formula; space group; case; expt.; theory; remark; result
thortveitite-type Sc2Si2O7; -; -; -; LDA; doubtful: it includes the strain energy of another functional's geometry; formation energy -3.55 eV per atom
ordered Sc0.75Ga0.25N; I4/mmm, No. 139; (100) face, 4.5 Å film; -; r2SCAN; -; surface energy 1.12 J/m^2
Ta3CN2; Amm2, No. 38; -; -; PBE; -; electronic density of states near the Fermi level (within about 0.2 eV) 0.222 states/eV per atom
GaN; -; -; band gap 3.44 eV (2H, direct); PBE0@PBE; -; theoretical direct band gap 3.863 eV